r2SCAN+U gives MnFeO(BO3) (Pnma) a formation energy of -2.17 eV/atom. r2SCAN gives Na4MgO3 (P-1) a volume of 13.9 Å³/atom. r2SCAN+U predicts that Fe3V5O12 (R3) has a density of 5.02 g/cm³ and an energy above competing phases of 13 meV/atom. r2SCAN+U gives Fe₂Rb₂O₅ (P4/nmm, tetragonal) a density of 4.14 g/cm³ and a states at Fermi level of 0.21 per eV per atom.